According to vdW-DF2, SnAuCu (R-3m) (at the lattice parameters of CuInSn) has a calculated VBM–CBM gap of 0.00 eV. At the PBEsol level, Pb<sub>2</sub>Si<sub>7</sub>C (R3m) (at the lattice parameters of Sn<sub>2</sub>Si<sub>7</sub>C) shows a calculated VBM–CBM gap of 0.00 eV. According to HSE06, HgMgNa<sub>2</sub>F<sub>6</sub> (R3) (ordered, space group R3, 46% unlike pairs) has a calculated VBM–CBM gap of 4.42 eV. According to LDA, ZnTa2O6 (P42/mnm) has a calculated VBM–CBM gap of 2.73 eV. Experimentally, ZnTa2O6 (Pbcn) has a band gap of 4.36 eV.